{"formula": "Hf₂SnSe₆ (hafnium tin selenide)", "sg": "P3̄m1, trigonal", "xc": "HSE06+D3", "average volume per atom [A^3/atom]": 25.9}
{"formula": "SrY₂F₈ (strontium yttrium fluoride)", "sg": "C2/m, monoclinic", "case": "-0.5% uniaxial deformation along [001]", "xc": "GGA-PBEsol", "average volume per atom [A^3/atom]": 13.0}
{"formula": "Ca-Ga-In compound Ca₂Ga₂In", "sg": "Immm, orthorhombic", "xc": "r2SCAN+SOC", "average volume per atom [A^3/atom]": 24.9}
{"formula": "VRuIr₂O₈ (vanadium ruthenium iridium oxide)", "sg": "Immm, orthorhombic", "xc": "HSE", "average volume per atom [A^3/atom]": 10.3}
{"formula": "YScAl4", "sg": "F-43m", "xc": "MACE-MPA-0 (machine-learned potential)", "average volume per atom [A^3/atom]": 19.3}
{"formula": "CsH₂I", "sg": "Pmmn, orthorhombic", "xc": "BEEF-vdW", "remark": "doubtful: it relaxed to a cell whose proportions differ from the given one's by over 8%", "average volume per atom [A^3/atom]": 35.1}
{"formula": "MgCa₂F₆ (magnesium calcium fluoride)", "sg": "P3̄1m, trigonal", "case": "+3% uniaxial deformation along [0001]", "xc": "GGA-PBEsol", "average volume per atom [A^3/atom]": 13.5}
{"formula": "BaGe₂Te₃", "sg": "P3̄m1, trigonal", "xc": "MS-B86bl", "average volume per atom [A^3/atom]": 31.9}
{"formula": "ordered CeMnSi₀.₂₅Ge₀.₇₅", "sg": "I4mm, tetragonal", "case": "P = 10 GPa", "xc": "HSE", "average volume per atom [A^3/atom]": 17.2}
{"formula": "MgPd3Ag2", "sg": "P-3m1", "xc": "r²SCAN", "average volume per atom [A^3/atom]": 15.9}
{"formula": "CsNa₂Au₃Br₆ (cesium sodium gold bromide)", "sg": "C2/m, monoclinic", "xc": "GGA-PBEsol", "average volume per atom [A^3/atom]": 39.2}
{"formula": "Si2ClF5", "sg": "I4mm", "xc": "HSE", "average volume per atom [A^3/atom]": 22.2}